Formula, Symmetry, Functional, Remark, Result
In₂BaGe₂As₂, "R3̄m, No. 166", r²SCAN, -, magnetization M 0.00 μB per atom
SiSb₄, "P2₁/m, No. 11", r2SCAN+rVV10, -, mass per unit volume 6.00 g/cc; energy relative to the most stable decomposition products 48 meV atom⁻¹; cohesive energy 3.15 eV atom⁻¹; density of states at the Fermi energy 0.16 per eV per atom
Zr2CrAg, P4mm, r²SCAN, the magnetic order is undecided, largest local moment 2.63 Bohr magnetons; magnetization 0.06 T; magnitude of the spin polarization at the Fermi level 11 %
CuMnC₂O₆, "P1̄, No. 2", the RPA on the spins' coupling (on r2SCAN+U's orbitals), -, RPA energy difference ΔE = E(AFM) − E(FM) -13 meV per magnetic atom
Bi₈Mn₄Mg₃ScCs₄, "P4₂/mmc, No. 131", r²SCAN, -, magnetization M 0.85 μB per atom
Zr2(CN2)N2, P-3m1, r²SCAN, -, bulk modulus B0 170 GPa
Cs2HgSnO4, I-4, r2SCAN+rVV10, -, heat of formation -1.41 eV atom⁻¹
V₅BiO₁₀, "P1, No. 1", r2SCAN+U, -, volume per atom 11.4 Å³/atom
HfMn₃SrN₅, "Cmcm, No. 63", HSE, -, volume per atom 12.9 Å³/atom
NiZrSi, "F4̄3m, No. 216", the relaxation of a second structure type (r2SCAN), -, change in DFT band gap on transformation to the ZrBeSi-type structure -0.95 eV; ΔV/V for the transformation to the ZrBeSi structure type -5.0 %
Zr₂HfN₄, "P6₃/mmc, No. 194", r²SCAN, -, mass per unit volume 7.63 g/cc; energy relative to the most stable decomposition products 55 meV atom⁻¹; cohesive energy 7.05 eV atom⁻¹
AlBi₂O₅, "P2₁, No. 4", r2SCAN+rVV10, -, mass per unit volume 8.04 g/cc; energy relative to the most stable decomposition products 40 meV atom⁻¹; cohesive energy 4.77 eV atom⁻¹